According to r2SCAN-D4//ωB97X-D3(BJ), the gas-phase ion-pair formation e⁻ + SnMe(NMe2) → SnMe⁺ + NMe2⁻ + e⁻ (remark: not checked against measurements) has a thermochemical threshold at 0 K of 9.04 eV.